Compound, System, Method, Total energy per atom referenced to zero strain [meV per atom], Applied uniaxial stress (σ > 0 for tension) [GPa]
tetragonal lead titanate, under uniaxial strain of +1.5% in the [110] direction, DFT-PBE, 1.587, 2.431